Computed values

* rhombohedral Zr₃Pt₄ (R3̄): DFT (r2SCAN) real part of the dielectric constant at a wavelength of 633 nm 0.92, imaginary part of the dielectric function at 633 nm 21
* tetragonal Ba₂CoPdN (P4/mmm): DFT (r2SCAN) real part of the dielectric constant at a wavelength of 633 nm 6.5, imaginary part of the dielectric function at 633 nm 17
* tetragonal La₂Cu₄AuSn₃ (P4̄m2): DFT (r2SCAN) real part of the dielectric constant at a wavelength of 633 nm -1.6, imaginary part of the dielectric function at 633 nm 16
* orthorhombic MgIr₂Al₃ (Cmmm): DFT (r2SCAN) real part of the dielectric constant at a wavelength of 633 nm -4.0, imaginary part of the dielectric function at 633 nm 4.2
* tetragonal Ir (P4₂/mnm): DFT (r2SCAN) real part of the dielectric constant at a wavelength of 633 nm -22, imaginary part of the dielectric function at 633 nm 46
* monoclinic Sr₃Ag₈Al₃ (C2/m): DFT (r2SCAN) real part of the dielectric constant at a wavelength of 633 nm -10, imaginary part of the dielectric function at 633 nm 13
* tetragonal Zr₄FePt (I422): DFT (r2SCAN) real part of the dielectric constant at a wavelength of 633 nm -6.5, imaginary part of the dielectric function at 633 nm 22
* ScRu2Si (Fm-3m): DFT (r2SCAN) real part of the dielectric constant at a wavelength of 633 nm 15, imaginary part of the dielectric function at 633 nm 11
* NiZnP (F-43m): DFT (r2SCAN) real part of the dielectric constant at a wavelength of 633 nm 6.8, imaginary part of the dielectric function at 633 nm 4.9
* orthorhombic SrPd₂Ga₃ (Cmcm): DFT (r2SCAN) real part of the dielectric constant at a wavelength of 633 nm -0.69, imaginary part of the dielectric function at 633 nm 19
* tetragonal Hf₆InAl (P4/mmm): DFT (r2SCAN) real part of the dielectric constant at a wavelength of 633 nm -4.3, imaginary part of the dielectric function at 633 nm 29
* Ca2LaCu9 (R-3m): DFT (r2SCAN) real part of the dielectric constant at a wavelength of 633 nm -8.8, imaginary part of the dielectric function at 633 nm 11